Relaxed structures from a DFT study of Lu on Hf's site next to interstitial Li in HfO2 (P21/c)

They can include metastable forms and reference structures, such as a clean host or a free molecule. Learned potentials proposed many of the starting structures, and made any amorphous part.

A periodic cell (Hf47LiLuO96, charge +1, net moment 1 μB), relaxed in HSE06:
145
Lattice="-4.2463 10.3485 -5.2284 4.2463 10.3485 5.2284 11.134 -5.1742 -5.2284" pbc="T T T"
Hf 7.788 7.548 -8.933
O 6.197 6.44 -7.948
O 6.683 3.928 -7.743
O 6.664 9.096 -7.735
O 8.52 1.755 -7.047
O 3.396 6.868 -7.025
O 8.518 6.889 -7.046
Hf 5.109 2.818 -6.767
Hf 5.122 7.98 -6.769
Hf -0.037 7.981 -6.737
Hf 7.33 0.295 -6.338
Hf 2.221 5.355 -6.301
Hf 7.329 5.395 -6.321
Hf 2.216 10.566 -6.307
Hf 7.337 10.566 -6.329
O 9.027 -0.844 -6.076
O 3.933 4.299 -6.022
O 9.049 4.304 -6.037
O -1.187 9.477 -6.022
O 3.927 9.465 -6.038
O 9.047 9.477 -6.029
O 10.893 1.342 -5.351
O 5.769 11.678 -5.353
O 10.953 -3.9 -5.287
O 5.754 1.33 -5.344
O 0.646 6.509 -5.329
O 5.756 6.515 -5.345
O 10.879 6.49 -5.333
O 0.649 11.683 -5.337
O 10.911 11.671 -5.34
O 6.243 3.844 -5.121
O 1.124 9.015 -5.111
O 6.247 9.019 -5.122
O 8.081 0.897 -4.448
O 2.946 6.039 -4.415
O 8.064 6.047 -4.433
O -2.128 11.242 -4.428
O 2.965 11.231 -4.436
O 8.087 11.235 -4.44
Hf 9.802 -0.205 -4.162
Hf 9.761 4.93 -4.153
Hf 4.683 10.141 -4.152
Hf 9.801 15.33 -4.151
Hf 4.681 4.967 -4.135
Hf -0.438 10.147 -4.131
Hf 9.787 10.141 -4.148
Hf 6.882 2.371 -3.699
Hf 12.03 2.376 -3.707
Hf 6.891 7.55 -3.706
Hf 11.895 7.495 -3.71
Hf 1.805 7.574 -3.687
Hf 1.77 12.722 -3.698
Hf 6.903 12.724 -3.706
Hf 12.034 12.738 -3.709
O 8.591 -1.729 -3.47
O 3.525 3.446 -3.425
O 8.597 3.454 -3.412
O -1.622 8.639 -3.427
O 8.619 8.634 -3.411
O 3.507 8.652 -3.405
O -1.633 13.824 -3.407
O 3.482 13.81 -3.403
O 8.596 13.847 -3.407
O 5.326 1.24 -2.724
O 10.453 1.254 -2.743
O 5.323 6.435 -2.725
O 10.382 6.4 -2.731
O 0.209 6.481 -2.726
O 0.206 11.616 -2.714
O 5.337 11.604 -2.739
O 10.453 11.62 -2.739
O 5.29 16.743 -2.679
O 0.732 3.991 -2.607
O 5.796 -1.271 -2.489
O 5.81 3.92 -2.496
O 10.917 3.905 -2.508
O 0.694 9.118 -2.494
O 5.818 9.097 -2.498
O 10.939 9.089 -2.493
O 0.685 14.267 -2.49
O 5.811 14.258 -2.514
O 2.511 1.736 -1.807
O 7.64 1.701 -1.823
O 12.771 1.713 -1.824
O 2.527 6.906 -1.809
O 7.627 6.888 -1.81
O 12.66 6.915 -1.815
O 2.529 12.05 -1.823
O 7.653 12.056 -1.823
O 2.511 17.222 -1.789
Lu -0.75 2.748 -1.549
Hf 4.234 2.806 -1.52
Hf 9.348 2.789 -1.534
Hf -0.879 7.994 -1.531
Hf 4.244 7.984 -1.518
Hf 9.33 7.961 -1.524
Hf 4.245 13.137 -1.539
Hf -0.905 13.156 -1.535
Hf 1.356 0.205 -1.08
Hf 11.554 5.348 -1.087
Hf 1.341 5.399 -1.093
Hf 6.452 5.385 -1.081
Hf 1.341 10.577 -1.082
Hf 6.473 10.563 -1.094
Hf 1.328 15.719 -1.073
O 3.058 4.311 -0.807
O 8.168 4.287 -0.796
O 13.29 4.306 -0.793
O 3.048 9.482 -0.783
O 8.202 9.471 -0.789
O 3.057 14.627 -0.766
Li 12.268 8.07 -0.454
O 4.892 6.513 -0.108
O 9.992 6.494 -0.087
O 4.917 11.68 -0.134
O 5.362 3.846 0.12
O 10.486 3.838 0.11
O 0.28 3.883 0.139
O 0.241 9.03 0.115
O 5.376 9.018 0.119
O 10.565 8.966 0.105
O 0.209 14.175 0.114
O 5.387 14.188 0.077
O 0.231 19.356 0.109
O 7.198 6.043 0.808
O 2.093 6.076 0.787
O 12.34 6.146 0.751
O 7.229 11.209 0.798
O 2.114 11.319 0.811
O 2.086 16.369 0.837
Hf 3.886 15.401 1.047
Hf 8.902 4.943 1.083
Hf 3.792 4.968 1.087
Hf 3.814 10.127 1.086
Hf 8.931 10.126 1.084
Hf 6.017 7.54 1.536
Hf 6.059 12.722 1.506
Hf 11.06 7.509 1.648
O 2.534 13.853 1.719
O 7.747 8.623 1.822
O 2.598 8.672 1.828
O 4.446 6.428 2.507
O 4.523 11.562 2.452
O 4.931 9.072 2.735
Hf 3.352 7.977 3.702

A periodic cell (Hf47LiLuO96, charge +1, net moment 1 μB), relaxed in HSE06:
145
Lattice="-4.2463 10.3485 -5.2284 4.2463 10.3485 5.2284 11.134 -5.1742 -5.2284" pbc="T T T"
Hf 7.786 7.542 -8.928
O 6.198 6.434 -7.941
O 6.684 3.918 -7.741
O 6.674 9.091 -7.728
O 8.524 1.763 -7.047
O 3.402 6.873 -7.029
O 8.521 6.883 -7.046
Hf 5.098 2.822 -6.765
Hf 5.123 7.984 -6.758
Hf -0.024 7.979 -6.749
Hf 7.326 0.338 -6.322
Hf 2.221 5.367 -6.316
Hf 7.327 5.392 -6.319
Hf 2.215 10.561 -6.308
Hf 7.337 10.564 -6.33
O 8.992 -0.857 -6.056
O 3.93 4.302 -6.025
O 9.047 4.299 -6.037
O -1.182 9.474 -6.027
O 3.928 9.465 -6.024
O 9.049 9.474 -6.025
O 10.891 1.338 -5.357
O 5.772 11.675 -5.351
O 10.956 -3.912 -5.278
O 5.745 1.343 -5.337
O 0.644 6.504 -5.338
O 5.756 6.513 -5.337
O 10.878 6.482 -5.346
O 0.651 11.681 -5.338
O 10.912 11.664 -5.339
O 6.239 3.849 -5.118
O 1.128 9.012 -5.115
O 6.25 9.02 -5.115
O 8.082 0.917 -4.446
O 2.945 6.042 -4.423
O 8.067 6.051 -4.436
O -2.124 11.24 -4.429
O 2.965 11.231 -4.434
O 8.092 11.232 -4.441
Hf 9.793 -0.213 -4.16
Hf 9.759 4.925 -4.153
Hf 4.673 4.966 -4.134
Hf -0.436 10.145 -4.138
Hf 4.68 10.141 -4.146
Hf 9.786 10.138 -4.148
Hf 9.807 15.32 -4.146
Hf 6.874 2.381 -3.69
Hf 12.028 2.371 -3.709
Hf 6.882 7.545 -3.711
Hf 11.892 7.472 -3.731
Hf 1.804 7.57 -3.691
Hf 1.774 12.722 -3.7
Hf 6.902 12.72 -3.706
Hf 12.037 12.735 -3.712
O 8.597 -1.706 -3.424
O 3.515 3.449 -3.421
O 8.59 3.46 -3.404
O -1.619 8.635 -3.432
O 3.504 8.65 -3.402
O 8.625 8.633 -3.407
O -1.635 13.821 -3.405
O 3.485 13.818 -3.406
O 8.6 13.833 -3.406
O 5.322 1.243 -2.722
O 10.45 1.249 -2.743
O 5.318 6.432 -2.726
O 10.378 6.395 -2.742
O 0.209 6.477 -2.731
O 0.209 11.614 -2.719
O 5.336 11.605 -2.737
O 10.456 11.605 -2.735
O 5.312 16.758 -2.703
O 0.714 3.98 -2.598
O 5.8 -1.267 -2.493
O 5.804 3.918 -2.492
O 10.917 3.895 -2.508
O 0.695 9.115 -2.498
O 5.816 9.094 -2.496
O 0.684 14.265 -2.487
O 5.812 14.261 -2.516
O 10.973 9.05 -2.44
O 12.68 6.86 -1.85
O 2.508 1.731 -1.807
O 7.638 1.701 -1.82
O 12.773 1.704 -1.829
O 2.525 6.897 -1.812
O 7.613 6.882 -1.816
O 2.532 12.051 -1.828
O 7.65 12.053 -1.822
O 2.515 17.218 -1.791
Lu -0.78 2.74 -1.519
Hf 4.227 2.801 -1.519
Hf 9.346 2.786 -1.532
Hf -0.872 7.996 -1.532
Hf 4.241 7.979 -1.517
Hf 9.293 7.958 -1.524
Hf 4.245 13.142 -1.54
Hf -0.906 13.153 -1.537
Hf 1.356 0.2 -1.08
Hf 11.563 5.329 -1.086
Hf 1.336 5.393 -1.095
Hf 6.445 5.377 -1.077
Hf 1.346 10.573 -1.092
Hf 6.463 10.566 -1.089
Hf 1.334 15.716 -1.075
Li 12.009 8.181 -0.855
O 3.051 4.305 -0.803
O 8.169 4.291 -0.796
O 13.294 4.286 -0.787
O 3.048 9.476 -0.785
O 8.186 9.47 -0.786
O 3.06 14.629 -0.772
O 4.891 6.509 -0.106
O 10.016 6.503 -0.112
O 4.907 11.681 -0.13
O 5.36 3.846 0.122
O 10.483 3.834 0.11
O 0.268 3.881 0.145
O 0.241 9.027 0.113
O 5.371 9.016 0.121
O 10.54 8.986 0.115
O 0.206 14.17 0.123
O 5.388 14.188 0.078
O 0.239 19.347 0.109
O 2.09 6.072 0.784
O 7.205 6.051 0.802
O 12.342 6.105 0.765
O 7.221 11.212 0.8
O 2.117 11.315 0.792
O 2.084 16.356 0.843
Hf 3.887 15.393 1.047
Hf 3.787 4.965 1.088
Hf 8.909 4.95 1.083
Hf 3.812 10.125 1.089
Hf 8.926 10.125 1.092
Hf 6.016 7.538 1.537
Hf 6.047 12.721 1.512
Hf 11.112 7.521 1.609
O 2.524 13.85 1.727
O 7.741 8.627 1.822
O 2.595 8.669 1.829
O 4.448 6.424 2.506
O 4.512 11.56 2.46
O 4.929 9.068 2.735
Hf 3.355 7.969 3.701

A periodic cell (Hf47LiLuO96), relaxed in HSE06:
145
Lattice="-4.2463 10.3485 -5.2284 4.2463 10.3485 5.2284 11.134 -5.1742 -5.2284" pbc="T T T"
Hf 7.785 7.551 -8.939
O 6.196 6.443 -7.951
O 6.679 3.936 -7.74
O 6.657 9.094 -7.73
O 8.518 1.744 -7.049
O 3.381 6.863 -7.015
O 8.52 6.889 -7.048
Hf 5.111 2.817 -6.769
Hf 5.113 7.97 -6.769
Hf -0.045 7.973 -6.722
Hf 7.34 0.276 -6.329
Hf 2.194 5.35 -6.281
Hf 7.34 5.394 -6.32
Hf 2.213 10.564 -6.305
Hf 7.336 10.563 -6.319
O 9.032 -0.835 -6.016
O 3.926 4.294 -6.022
O 9.057 4.309 -6.031
O -1.195 9.476 -6.017
O 3.928 9.469 -6.045
O 9.046 9.469 -6.024
O 10.943 -3.888 -5.296
O 5.761 1.327 -5.346
O 10.892 1.341 -5.338
O 0.645 6.512 -5.322
O 5.76 6.509 -5.347
O 10.901 6.512 -5.334
O 0.647 11.682 -5.338
O 5.765 11.676 -5.348
O 10.888 11.68 -5.346
O 6.246 3.842 -5.122
O 1.118 9.019 -5.105
O 6.241 9.013 -5.121
O 8.08 0.902 -4.427
O 2.947 6.027 -4.408
O 8.075 6.053 -4.433
O -2.133 11.246 -4.431
O 2.953 11.212 -4.425
O 8.083 11.228 -4.435
Hf 9.801 -0.208 -4.15
Hf 9.799 15.337 -4.155
Hf 4.68 4.96 -4.14
Hf 9.794 4.962 -4.146
Hf -0.445 10.143 -4.128
Hf 4.675 10.13 -4.147
Hf 9.798 10.138 -4.143
Hf 6.893 2.378 -3.696
Hf 12.031 2.371 -3.706
Hf 1.773 7.546 -3.691
Hf 6.897 7.548 -3.704
Hf 12.041 7.562 -3.698
Hf 1.765 12.717 -3.696
Hf 6.9 12.72 -3.705
Hf 12.029 12.734 -3.715
O 8.584 -1.745 -3.466
O 3.536 3.43 -3.433
O 8.608 3.47 -3.41
O 3.5 8.628 -3.422
O 8.613 8.638 -3.411
O -1.635 8.651 -3.414
O -1.632 13.82 -3.407
O 3.493 13.778 -3.426
O 8.598 13.844 -3.415
O 5.336 1.236 -2.726
O 10.454 1.259 -2.731
O 5.328 6.43 -2.729
O 10.418 6.421 -2.725
O 0.184 6.452 -2.718
O 0.203 11.605 -2.716
O 5.335 11.595 -2.737
O 10.452 11.628 -2.741
O 5.274 16.734 -2.673
O 0.795 3.984 -2.591
O 5.792 -1.277 -2.479
O 5.813 3.921 -2.495
O 10.927 3.913 -2.508
O 0.687 9.101 -2.491
O 5.813 9.091 -2.502
O 10.926 9.113 -2.496
O 0.684 14.26 -2.497
O 5.808 14.254 -2.513
O 2.522 1.725 -1.811
O 7.639 1.712 -1.81
O 12.766 1.712 -1.816
O 2.518 6.898 -1.812
O 7.635 6.887 -1.81
O 12.667 6.946 -1.774
O 2.513 12.062 -1.802
O 7.652 12.056 -1.824
O 2.497 17.252 -1.803
Lu -0.755 2.788 -1.601
Hf 4.236 2.803 -1.523
Hf 9.355 2.794 -1.535
Hf -0.884 7.985 -1.528
Hf 4.237 7.975 -1.53
Hf 9.359 7.958 -1.537
Hf 4.234 13.141 -1.534
Hf -0.895 13.153 -1.525
Hf 1.345 0.211 -1.083
Hf 1.338 5.393 -1.092
Hf 6.456 5.387 -1.084
Hf 11.552 5.369 -1.095
Hf 1.337 10.565 -1.071
Hf 6.474 10.557 -1.095
Hf 1.331 15.734 -1.086
O 3.067 4.31 -0.808
O 8.172 4.292 -0.799
O 13.291 4.319 -0.806
O 3.06 9.477 -0.804
O 8.211 9.469 -0.796
O 3.077 14.682 -0.843
Li 12.392 8.033 -0.304
O 4.892 6.509 -0.115
O 9.98 6.487 -0.077
O 4.913 11.671 -0.136
O 5.369 3.841 0.119
O 10.488 3.837 0.107
O 0.286 3.89 0.144
O 0.239 9.022 0.115
O 5.381 9.013 0.111
O 10.57 8.956 0.113
O 0.229 14.2 0.111
O 5.37 14.175 0.08
O 0.227 19.362 0.109
O 7.191 6.031 0.814
O 2.093 6.068 0.793
O 12.329 6.145 0.761
O 2.081 11.213 0.828
O 7.231 11.204 0.793
O 2.077 16.414 0.792
Hf 8.898 4.933 1.084
Hf 3.793 4.961 1.086
Hf 3.809 10.12 1.081
Hf 8.932 10.123 1.079
Hf 3.799 15.313 1.074
Hf 6.018 7.544 1.531
Hf 6.054 12.718 1.505
Hf 11.033 7.5 1.661
O 2.607 13.826 1.716
O 2.614 8.637 1.817
O 7.754 8.62 1.815
O 4.446 6.423 2.502
O 4.534 11.548 2.452
O 4.929 9.068 2.735
Hf 3.349 7.978 3.702

A periodic cell (Hf47LiLuO96, charge +1, net moment 1 μB), relaxed in DD-r2SCAN (22% exact exchange):
145
Lattice="-4.2408 10.328 -5.2028 4.2408 10.328 5.2028 11.0645 -5.164 -5.2028" pbc="T T T"
Hf 7.721 7.535 -8.89
O 6.136 6.421 -7.905
O 6.637 3.918 -7.712
O 6.61 9.078 -7.705
O 8.441 1.771 -6.992
O 3.338 6.877 -6.972
O 8.438 6.898 -6.992
Hf 5.067 2.805 -6.734
Hf -0.06 7.964 -6.702
Hf 5.076 7.957 -6.739
Hf 7.275 0.283 -6.307
Hf 2.19 5.339 -6.272
Hf 7.272 5.379 -6.292
Hf 2.184 10.541 -6.277
Hf 7.281 10.54 -6.299
O 8.981 -0.824 -6.059
O 3.912 4.313 -6.015
O 9.003 4.316 -6.03
O -1.182 9.488 -6.017
O 3.906 9.467 -6.033
O 9.002 9.479 -6.02
O 10.874 -3.888 -5.259
O 5.705 1.326 -5.314
O 10.817 1.34 -5.321
O 0.624 6.502 -5.299
O 5.704 6.503 -5.315
O 10.799 6.476 -5.301
O 10.839 11.648 -5.308
O 0.621 11.661 -5.306
O 5.718 11.655 -5.323
O 6.203 3.832 -5.102
O 1.108 8.995 -5.092
O 6.208 8.997 -5.104
O 8.011 0.87 -4.404
O 2.902 6.003 -4.375
O 7.994 6.009 -4.392
O -2.151 11.192 -4.384
O 2.919 11.18 -4.396
O 8.018 11.187 -4.399
Hf 9.743 -0.201 -4.142
Hf 9.702 4.92 -4.132
Hf 4.647 4.959 -4.116
Hf -0.448 10.129 -4.112
Hf 4.65 10.123 -4.133
Hf 9.73 10.122 -4.128
Hf 9.742 15.298 -4.13
Hf 6.835 2.368 -3.682
Hf 11.959 2.374 -3.689
Hf 6.846 7.537 -3.689
Hf 11.816 7.477 -3.689
Hf 1.784 7.562 -3.671
Hf 1.748 12.697 -3.684
Hf 6.856 12.7 -3.69
Hf 11.963 12.71 -3.692
O 8.55 -1.756 -3.486
O 3.512 3.416 -3.43
O 8.561 3.421 -3.417
O -1.606 8.589 -3.438
O 3.497 8.61 -3.411
O 8.584 8.591 -3.415
O 3.475 13.749 -3.418
O -1.621 13.773 -3.411
O 8.56 13.794 -3.411
O 5.284 1.235 -2.706
O 10.389 1.249 -2.724
O 5.283 6.42 -2.708
O 10.316 6.383 -2.709
O 0.195 6.463 -2.71
O 0.188 11.588 -2.696
O 5.297 11.576 -2.723
O 10.386 11.593 -2.72
O 5.244 16.705 -2.659
O 0.723 3.984 -2.601
O 5.764 -1.266 -2.481
O 5.78 3.915 -2.49
O 10.863 3.9 -2.501
O 0.688 9.1 -2.488
O 5.789 9.08 -2.493
O 10.882 9.076 -2.493
O 0.681 14.239 -2.486
O 5.782 14.231 -2.508
O 7.58 1.722 -1.793
O 12.689 1.729 -1.796
O 2.472 1.757 -1.778
O 2.494 6.913 -1.783
O 7.568 6.898 -1.779
O 12.58 6.926 -1.783
O 2.493 12.05 -1.796
O 7.594 12.053 -1.794
O 2.469 17.221 -1.751
Lu -0.748 2.745 -1.54
Hf 4.209 2.796 -1.513
Hf 9.301 2.78 -1.527
Hf 9.285 7.943 -1.514
Hf -0.879 7.972 -1.525
Hf 4.221 7.964 -1.512
Hf -0.904 13.124 -1.528
Hf 4.218 13.109 -1.535
Hf 1.34 0.202 -1.077
Hf 11.496 5.339 -1.08
Hf 1.331 5.385 -1.09
Hf 6.415 5.371 -1.077
Hf 6.436 10.538 -1.09
Hf 1.328 10.552 -1.077
Hf 1.321 15.678 -1.071
O 3.056 4.325 -0.825
O 8.142 4.303 -0.815
O 13.238 4.317 -0.809
O 3.044 9.483 -0.8
O 8.176 9.474 -0.806
O 3.069 14.639 -0.806
Li 12.266 8.061 -0.375
O 4.861 6.502 -0.104
O 9.931 6.482 -0.077
O 4.885 11.658 -0.131
O 5.342 3.835 0.112
O 10.44 3.827 0.103
O 0.288 3.874 0.131
O 10.521 8.944 0.099
O 0.246 9.009 0.109
O 5.356 8.998 0.112
O 0.218 14.139 0.106
O 5.365 14.154 0.072
O 0.238 19.314 0.103
O 2.07 6.042 0.8
O 7.144 6.004 0.829
O 12.263 6.106 0.77
O 7.179 11.162 0.814
O 2.093 11.281 0.823
O 2.056 16.287 0.868
Hf 3.875 15.376 1.037
Hf 8.86 4.933 1.078
Hf 3.778 4.96 1.081
Hf 3.798 10.11 1.078
Hf 8.891 10.108 1.079
Hf 5.989 7.528 1.528
Hf 6.032 12.698 1.497
Hf 10.995 7.492 1.64
O 2.546 13.792 1.683
O 2.605 8.633 1.8
O 7.731 8.579 1.791
O 4.498 11.539 2.441
O 4.425 6.411 2.498
O 4.919 9.058 2.715
Hf 3.35 7.956 3.684

A periodic cell (Hf47LiLuO96), relaxed in DD-r2SCAN (22% exact exchange):
145
Lattice="-4.2408 10.328 -5.2028 4.2408 10.328 5.2028 11.0645 -5.164 -5.2028" pbc="T T T"
Hf 7.72 7.54 -8.898
O 6.137 6.428 -7.909
O 6.631 3.93 -7.709
O 6.607 9.079 -7.699
O 8.442 1.76 -6.997
O 3.329 6.872 -6.965
O 8.444 6.898 -6.996
Hf 5.069 2.808 -6.736
Hf -0.064 7.956 -6.688
Hf 5.069 7.952 -6.737
Hf 7.284 0.27 -6.3
Hf 2.164 5.338 -6.253
Hf 7.284 5.381 -6.291
Hf 2.183 10.542 -6.276
Hf 7.281 10.54 -6.29
O 8.982 -0.819 -6.003
O 3.904 4.309 -6.012
O 9.011 4.322 -6.021
O -1.19 9.482 -6.01
O 3.906 9.472 -6.035
O 9 9.471 -6.014
O 10.867 -3.876 -5.269
O 5.713 1.328 -5.316
O 10.818 1.341 -5.308
O 0.621 6.503 -5.292
O 5.71 6.499 -5.317
O 10.827 6.502 -5.303
O 0.622 11.662 -5.308
O 5.715 11.656 -5.318
O 10.814 11.659 -5.316
O 6.208 3.833 -5.103
O 1.104 9 -5.085
O 6.202 8.994 -5.102
O 8.014 0.879 -4.388
O 2.906 5.996 -4.37
O 8.009 6.02 -4.394
O -2.151 11.202 -4.391
O 2.912 11.17 -4.386
O 8.016 11.186 -4.396
Hf 9.744 -0.202 -4.131
Hf 4.647 4.955 -4.121
Hf 9.737 4.956 -4.126
Hf -0.453 10.127 -4.109
Hf 4.642 10.114 -4.128
Hf 9.741 10.121 -4.124
Hf 9.742 15.309 -4.136
Hf 6.848 2.378 -3.679
Hf 11.961 2.371 -3.689
Hf 1.753 7.535 -3.675
Hf 6.852 7.537 -3.688
Hf 11.972 7.551 -3.681
Hf 1.745 12.696 -3.68
Hf 6.854 12.699 -3.689
Hf 11.959 12.712 -3.699
O 8.543 -1.761 -3.471
O 3.524 3.404 -3.437
O 8.572 3.443 -3.413
O -1.621 8.612 -3.419
O 3.489 8.591 -3.425
O 8.576 8.601 -3.413
O 3.482 13.729 -3.429
O -1.619 13.773 -3.41
O 8.56 13.797 -3.417
O 5.296 1.234 -2.708
O 10.389 1.255 -2.714
O 0.171 6.437 -2.701
O 5.289 6.416 -2.712
O 10.356 6.407 -2.707
O 0.188 11.581 -2.699
O 5.295 11.572 -2.72
O 10.386 11.604 -2.723
O 5.234 16.7 -2.656
O 0.789 3.979 -2.583
O 5.761 -1.269 -2.472
O 5.784 3.917 -2.49
O 10.874 3.909 -2.502
O 0.683 9.085 -2.486
O 5.784 9.076 -2.497
O 10.872 9.098 -2.491
O 0.68 14.235 -2.492
O 5.779 14.229 -2.506
O 2.489 1.745 -1.784
O 7.582 1.731 -1.784
O 12.684 1.73 -1.79
O 2.487 6.907 -1.786
O 7.58 6.895 -1.784
O 12.593 6.951 -1.752
O 2.481 12.061 -1.775
O 7.596 12.053 -1.797
O 2.464 17.241 -1.775
Lu -0.752 2.781 -1.596
Hf 4.213 2.795 -1.517
Hf 9.308 2.787 -1.528
Hf 9.312 7.941 -1.529
Hf -0.883 7.966 -1.521
Hf 4.215 7.957 -1.524
Hf -0.893 13.124 -1.518
Hf 4.21 13.112 -1.526
Hf 1.332 0.209 -1.081
Hf 1.328 5.38 -1.089
Hf 6.42 5.375 -1.08
Hf 11.495 5.36 -1.091
Hf 1.326 10.541 -1.068
Hf 6.439 10.533 -1.092
Hf 1.321 15.699 -1.083
O 3.076 14.676 -0.86
O 3.066 4.324 -0.825
O 8.145 4.306 -0.814
O 13.239 4.33 -0.821
O 3.058 9.48 -0.821
O 8.184 9.472 -0.811
Li 12.358 8.03 -0.274
O 4.862 6.499 -0.11
O 9.925 6.478 -0.072
O 4.884 11.65 -0.132
O 5.35 3.832 0.112
O 10.444 3.83 0.101
O 0.292 3.881 0.135
O 10.526 8.938 0.107
O 0.245 9.003 0.108
O 5.363 8.994 0.103
O 5.35 14.145 0.075
O 0.235 14.17 0.104
O 0.234 19.323 0.102
O 2.071 6.036 0.806
O 7.143 5.998 0.829
O 12.26 6.113 0.773
O 2.059 11.17 0.839
O 7.184 11.161 0.807
O 2.055 16.36 0.806
Hf 8.859 4.926 1.079
Hf 3.78 4.956 1.08
Hf 3.795 10.104 1.074
Hf 8.894 10.107 1.074
Hf 3.787 15.287 1.068
Hf 5.992 7.533 1.522
Hf 6.028 12.697 1.495
Hf 10.978 7.487 1.649
O 2.617 13.776 1.686
O 2.622 8.599 1.788
O 7.738 8.581 1.786
O 4.515 11.523 2.442
O 4.426 6.408 2.493
O 4.92 9.052 2.714
Hf 3.346 7.959 3.682

A periodic cell (Hf47LiLuO96), relaxed in r2SCAN:
145
Lattice="-4.2421 10.3633 -5.2226 4.2421 10.3633 5.2226 11.0983 -5.1817 -5.2226" pbc="T T T"
Hf 7.75 7.562 -8.933
O 6.16 6.45 -7.941
O 6.662 3.945 -7.736
O 6.639 9.11 -7.727
O 8.475 1.767 -7.022
O 3.35 6.895 -6.989
O 8.476 6.922 -7.021
Hf 5.094 2.822 -6.76
Hf 5.094 7.984 -6.761
Hf -0.051 7.989 -6.712
Hf 7.311 0.276 -6.326
Hf 2.177 5.361 -6.278
Hf 7.31 5.405 -6.317
Hf 2.196 10.583 -6.302
Hf 7.306 10.581 -6.316
O 3.923 9.504 -6.06
O 9.015 -0.82 -6.03
O 3.921 4.323 -6.038
O 9.04 4.337 -6.046
O -1.186 9.515 -6.034
O 9.029 9.504 -6.04
O 10.895 -3.887 -5.293
O 5.731 1.333 -5.339
O 10.848 1.347 -5.33
O 0.627 6.526 -5.314
O 5.728 6.522 -5.34
O 10.857 6.525 -5.325
O 0.628 11.703 -5.331
O 5.734 11.696 -5.341
O 10.844 11.7 -5.338
O 6.234 3.846 -5.121
O 1.118 9.03 -5.103
O 6.228 9.024 -5.12
O 8.041 0.881 -4.403
O 2.922 6.016 -4.384
O 8.036 6.041 -4.409
O -2.148 11.24 -4.406
O 2.927 11.209 -4.401
O 8.044 11.224 -4.411
Hf 9.775 -0.208 -4.145
Hf 4.666 4.967 -4.135
Hf 9.768 4.968 -4.14
Hf 4.661 10.144 -4.142
Hf -0.446 10.156 -4.123
Hf 9.772 10.151 -4.138
Hf 9.771 15.357 -4.15
Hf 6.868 2.381 -3.696
Hf 11.992 2.374 -3.704
Hf 1.761 7.556 -3.691
Hf 6.872 7.558 -3.704
Hf 12.006 7.571 -3.696
Hf 1.753 12.734 -3.696
Hf 6.874 12.738 -3.705
Hf 11.99 12.751 -3.715
O 8.567 -1.766 -3.485
O 3.535 3.416 -3.452
O 8.595 3.455 -3.428
O -1.621 8.642 -3.433
O 3.5 8.621 -3.44
O 8.599 8.63 -3.429
O -1.619 13.819 -3.425
O 3.492 13.777 -3.444
O 8.584 13.843 -3.432
O 5.309 1.237 -2.721
O 10.414 1.259 -2.726
O 5.302 6.438 -2.725
O 10.382 6.429 -2.719
O 0.172 6.459 -2.713
O 0.189 11.62 -2.711
O 5.308 11.611 -2.733
O 10.411 11.643 -2.736
O 5.245 16.755 -2.668
O 0.799 3.993 -2.59
O 5.783 -1.273 -2.48
O 5.805 3.931 -2.497
O 10.906 3.923 -2.509
O 0.692 9.117 -2.493
O 5.805 9.108 -2.504
O 10.905 9.13 -2.498
O 0.689 14.284 -2.499
O 5.801 14.278 -2.514
O 7.605 1.736 -1.789
O 12.718 1.735 -1.795
O 2.499 1.751 -1.789
O 2.497 6.93 -1.791
O 7.602 6.918 -1.789
O 12.632 6.972 -1.758
O 2.492 12.102 -1.781
O 7.618 12.094 -1.802
O 2.475 17.299 -1.78
Lu -0.747 2.796 -1.601
Hf 4.226 2.81 -1.522
Hf 9.333 2.802 -1.532
Hf -0.88 7.999 -1.525
Hf 4.228 7.989 -1.528
Hf 9.336 7.973 -1.533
Hf -0.891 13.174 -1.522
Hf 4.224 13.162 -1.531
Hf 1.335 0.215 -1.086
Hf 1.331 5.403 -1.094
Hf 6.435 5.398 -1.086
Hf 11.521 5.383 -1.097
Hf 1.329 10.583 -1.074
Hf 6.453 10.575 -1.098
Hf 1.324 15.758 -1.088
O 3.081 14.724 -0.863
O 3.072 4.339 -0.829
O 8.162 4.32 -0.819
O 13.269 4.344 -0.826
O 3.064 9.512 -0.825
O 8.201 9.504 -0.816
Li 12.383 8.061 -0.277
O 4.869 6.522 -0.113
O 9.943 6.501 -0.075
O 4.892 11.691 -0.134
O 5.365 3.844 0.114
O 10.471 3.841 0.103
O 0.296 3.892 0.136
O 0.249 9.033 0.111
O 5.378 9.024 0.106
O 10.551 8.967 0.109
O 0.24 14.218 0.107
O 5.366 14.193 0.077
O 0.238 19.389 0.105
O 7.16 6.02 0.833
O 2.077 6.057 0.812
O 12.286 6.131 0.78
O 2.065 11.21 0.843
O 7.201 11.2 0.812
O 2.06 16.416 0.812
Hf 8.879 4.938 1.084
Hf 3.789 4.967 1.086
Hf 3.803 10.134 1.08
Hf 8.914 10.137 1.079
Hf 3.795 15.335 1.074
Hf 6.002 7.554 1.526
Hf 6.037 12.735 1.499
Hf 10.997 7.508 1.655
O 2.619 13.824 1.694
O 2.623 8.629 1.793
O 7.75 8.611 1.791
O 4.429 6.43 2.501
O 4.515 11.564 2.45
O 4.93 9.085 2.727
Hf 3.349 7.991 3.699
